Simulation summary

At the MACE-MPA-0 (machine-learned potential) level, Ta2VRu3 in P63/mmc shows an elastic constant C44 of 45.76 GPa, a Poisson's ratio (Hill average) of 0.384, a longitudinal speed of sound in a polycrystal of 5.284 km/s, a transverse speed of sound in a polycrystal of 2.295 km/s and an elastic Debye temperature of 311.4 K.